Calculated properties

compound & symmetry & case & method & remark & result \\
\hline
ZnZr$_{6}$Sb$_{2}$ & P$\bar{6}$2m & - & PET-OMat-S (machine-learned potential) & - & G$_{H}$ 49.05 GPa; aggregate Young's modulus Y (VRH) 127.5 GPa; C11 177.8 GPa; C12 75.51 GPa; C13 83.12 GPa; C33 128.1 GPa \\
PdIrHf & Cmcm & - & SevenNet-0 (machine-learned potential) & doubtful: it relaxed to a cell whose proportions differ from the given one's by over 8%; without LO-TO splitting & highest phonon wavenumber at q = 0 (without LO–TO splitting) 173 cm-1 \\
SnGa$_{2}$GeO$_{7}$ & Cm & - & r2SCAN & - & volume 12.2 Å³/atom \\
Cu$_{4}$CoNb & F$\bar{4}$3m & lattice fixed to that of NbIrCu$_{4}$ & BLYP & - & net magnetic moment μ 0.04 μB per atom \\
RhCo6Pt & P-6m2 & - & LDA & - & average DOS within approximately ±0.2 eV of the Fermi level 0.961 states/eV per atom; near-E$_{F}$ spin polarization -21.37 %; maximum local spin moment 1.715 μ_B \\
Mn$_{3}$NbTe$_{4}$ & P$\bar{4}$3m & - & r2SCAN & - & net magnetic moment μ 1.50 μB per atom \\
Ca$_{4}$N$_{2}$HBr & R$\bar{3}$m & - & PBEsol & - & C33 88.74 GPa; C44 32.62 GPa; Poisson's ratio (Voigt–Reuss–Hill average) 0.219; longitudinal wave speed c$_{L}$ in a polycrystal 5.931 km s⁻¹; isotropic aggregate V$_{S}$ 3.556 km s⁻¹; θ$_{D}$ from the mean sound velocity 449.2 K \\
pyrochlore Ir$_{2}$Bi$_{2}$O$_{7}$ & - & uniaxial strain ∥ [111]: +0.8% & r2SCAN & - & average DOS within approximately ±0.4 eV of the Fermi level 0.336 states/eV per atom; strain energy E$_{s}$ 0.529 meV per atom; uniaxial stress (+ tensile, − compressive) 1.875 GPa \\
Ca2LaIn9 & I4/mmm & I4/mmm order with 67% unlike pairs & MACE-MPA-0 (machine-learned potential) & - & G$_{H}$ 21.13 GPa; aggregate Young's modulus Y (VRH) 52.89 GPa; ω$_{max}$(Γ) of the simulation cell 161.9 cm-1; relative energy E$_{rel}$ (reference: P4/mmm ordering) 6.370 meV per atom; Poisson's ratio (Voigt–Reuss–Hill average) 0.252; longitudinal wave speed c$_{L}$ in a polycrystal 3.145 km s⁻¹ \\
Sc$_{3}$Zn$_{5}$ & Cmmm & - & PBEsol & - & calculated density 5.659 g/cm³; ⟨d$_{NN}$⟩ 2.748 angstrom; lattice constant a 6.642 angstrom; lattice parameter b 9.148 angstrom; c 4.460 angstrom; mean distance between the Zn site and its first-shell neighbors 2.932 angstrom \\
B2 CuPd & Pm$\bar{3}$m & - & HSE06 & - & bulk modulus 149 GPa \\
BSe & F$\bar{4}$3m & - & LDA & - & volume 14.2 Å³/atom \\
GeSiO3 & Pm-3m & - & HSEsol & - & reflectance at 589 nm 18.52 %; n(589 nm) 2.511; Im(ñ) at 589 nm 0.000; n(193 nm) 2.318; Im(ñ) at 193 nm 2.098 \\
PtRu$_{2}$W & Amm2 & - & PET-MAD-S 1.6 (machine-learned potential) & - & volume 14.5 Å³/atom \\
Sr2HfPtO6 & Fm-3m & at 2.5 GPa & PBEsol & - & strong-absorption edge at α = 10 × 10⁴ cm⁻¹ 4.122 eV; reflectance at 589 nm 16.45 %; n(589 nm) 2.364; Im(ñ) at 589 nm 0.003; n(193 nm) 2.747; Im(ñ) at 193 nm 1.628 \\
Zn3Pb5Se4Te4 & Cm & on the lattice of Zn3Hg5Se4Te4 & TPSS & - & calculated lowest direct band-gap energy E$_{dir}$ 0.594 eV \\